First-principles data

[B3LYP-D4/C-PCM with no outer waters] aqueous species Cr(H₂PO₄)₂(H₂O)₄⁺, octahedral, quartet, ligand bound by 2 phosphoryl O, protonated at phosphoryl O ×4; ligand, in any protonation state: phosphate: minimum bond length between Cr and the ligand's phosphoryl O = 1.934 Å, longest ligand Cr–O(phosphoryl) bond distance = 1.945 Å, minimum Cr–O(H2O) bond distance = 2.020 Å, longest Cr–water bond distance = 2.030 Å